Q: What does HSE06 on r²SCAN geometries give for an O atom (bonded to 1 Ga and 3 Zn; 3.10 Å from the defect) at interstitial H (charge +1; as a hydroxyl; nearest metals Zn at 2.5 Å, Zn at 2.5 Å, In at 2.6 Å, Zn at 2.7 Å and Ga at 3.1 Å) in InGaZnO<sub>4</sub> in the amorphous phase (remark: such values missed their lab check; a learned potential made the glass; includes a lasting rearrangement of the glass)?
A: The ¹⁷O quadrupole coupling C_Q (eQV_zz/h) is 2.72 MHz.